Calculated properties

Mo in Im-3m, No. 229, step along [001] on the (110) surface, unreconstructed, monatomic step, from vicinal (320), terrace width 11.1 Å
functional: r2SCAN+rVV10 on rescaled PBEsol geometries
remark: such dipoles came out smaller than the few measured ones
step dipole moment per period (positive if it lowers the work function): 0.268 D

Pb in Fm-3m, No. 225, A step (close-packed, with a square microfacet) on the (111) surface, unreconstructed, monatomic step, from vicinal (223), terrace width 14.1 Å
functional: DFT-PBEsol
remark: rough, as it depends on the slab's thickness; such dipoles came out smaller than the few measured ones
step dipole moment per period (positive if it lowers the work function): -0.016 D

Al3Sc, B step (close-packed, with a triangular microfacet) on the (111) surface, L12 structure, unreconstructed, one layer high, from the vicinal (221) surface with terraces 8.3 Å wide, second lowest-energy edge termination in PBEsol at midway chemical potentials, whose least coordinated atom is Al with 7 neighbours, with 0.33 fewer Sc atoms per period than the crystal and its terraces would have
functional: DFT-PBEsol
remark: such dipoles came out smaller than the few measured ones
step dipole moment per period (positive if it lowers the work function): 0.271 D

TiN in Fm-3m, step along [011] on the (100) surface, unreconstructed, one layer high, from the vicinal (5 -1 1) surface with terraces 7.4 Å wide, second lowest-energy edge termination in PBEsol at midway chemical potentials, whose least coordinated atom is Ti with 3 neighbours, with 0.5 fewer N atoms per period than the crystal and its terraces would have
functional: r2SCAN+rVV10 on rescaled PBEsol geometries
remark: run without spin, though a magnetic state lies lower; such dipoles came out smaller than the few measured ones
step dipole moment per period (positive if it lowers the work function): -0.269 D